Simulation summary

CuLa<sub>4</sub>Ni<sub>3</sub> in Pmm2 was studied in r2SCAN meta-GGA, where its permittivity at 633 nm (ε1) equals -3.2 and its permittivity at 633 nm (ε2) equals 21.

Ca<sub>2</sub>Si<sub>3</sub> in Cmcm was studied in r2SCAN meta-GGA, where its permittivity at 633 nm (ε1) equals -1.6 and its permittivity at 633 nm (ε2) equals 5.5.

Mg6Rh2Cu in P-3m1 was studied in r2SCAN meta-GGA, where its permittivity at 633 nm (ε1) equals -4.0 and its permittivity at 633 nm (ε2) equals 13.

Within r2SCAN meta-GGA, Mg3Ir2Ga in Fd-3m is found to have a permittivity at 633 nm (ε1) of -0.99 and a permittivity at 633 nm (ε2) of 22.

Within r2SCAN meta-GGA, YCu2Ge in Cmcm is found to have a permittivity at 633 nm (ε1) of 5.9 and a permittivity at 633 nm (ε2) of 21.

Within r2SCAN meta-GGA, CaMgSn in P-62m is found to have a permittivity at 633 nm (ε1) of 8.0 and a permittivity at 633 nm (ε2) of 39.

NbCo2Zn in Fm-3m was studied in r2SCAN meta-GGA, where its permittivity at 633 nm (ε1) equals 15 and its permittivity at 633 nm (ε2) equals 30.

Ba<sub>3</sub>In<sub>2</sub>Zn<sub>2</sub> in C2/m was studied in r2SCAN meta-GGA, where its permittivity at 633 nm (ε1) equals -4.7 and its permittivity at 633 nm (ε2) equals 8.5.

AsCdPSn in R3m was studied in r2SCAN+rVV10, where its permittivity at 633 nm (ε1) equals 11 and its permittivity at 633 nm (ε2) equals 7.7.

wurtzite mercury selenide in P6<sub>3</sub>mc was studied in r2SCAN+rVV10, where its permittivity at 633 nm (ε1) equals 9.7 and its permittivity at 633 nm (ε2) equals 4.1.

MgPd<sub>2</sub>Zn<sub>2</sub>Zr<sub>2</sub> in C2/m was studied in r2SCAN meta-GGA, where its permittivity at 633 nm (ε1) equals -5.2 and its permittivity at 633 nm (ε2) equals 20.

CuFe<sub>2</sub>Ga in I4/mmm was studied in r2SCAN meta-GGA, where its permittivity at 633 nm (ε1) equals -6.4 and its permittivity at 633 nm (ε2) equals 17.